Calculated properties

When the reaction O-H* + Ta(NtBu)(NMe2)3 → O-Ta(NtBu)(NMe2)2* + HNMe2 (Ta(NtBu)(NMe2)3 = (tert-butylimido)tris(dimethylamido)tantalum) at a full inhibitor layer of (dimethylamino)trimethylsilane (bound by SiMe3(NMe2) + H* → SiC3H9* + C2H7N; 2.8 per nm²), less one molecule per cell, on amorphous SiO2 with 4.1 OH per nm² (1.45 nm² cell) is calculated with HSE06-D3(BJ)//r2SCAN+rVV10 (remark: not checked against measurements; includes a rearrangement of the surface; one patch of a glass that a learned potential made; the slab has a lower form), the shift of the transition-state energy by the inhibitor (inhibited less uninhibited surface, each at its best site) is 0.63 eV. When the reaction O-H* + MoF6 → O-MoF5* + HF at a full inhibitor layer of (dimethylamino)trimethylsilane (bound by SiMe3(NMe2) + H* → SiC3H9* + C2H7N; 2.7 per nm²), less one molecule per cell, on a-Al<sub>2</sub>O<sub>3</sub> (7.2 OH/nm²) (lateral cell area: 1.11 nm²) is calculated with HSE06-D3(BJ)//r2SCAN+rVV10 (remark: not checked against measurements; one patch of a glass that a learned potential made; the slab has a lower form), the shift of the transition-state energy by the inhibitor (inhibited less uninhibited surface, each at its best site) is 0.39 eV.